Simulation summary

iridium pernitride (IrN2) in #14, Pt atom occupying an Ir lattice site (Pt_{Ir}), 1-in-12 replacement
functional: r2SCAN meta-GGA
substitution energy: 0.98 eV

SrNbNO2 in #99, Si atom occupying a N lattice site (Si_{N}), 1-in-8 replacement
functional: SCAN+rVV10
remark: doubtful: it includes the strain energy of another functional's geometry
substitution energy: 5.99 eV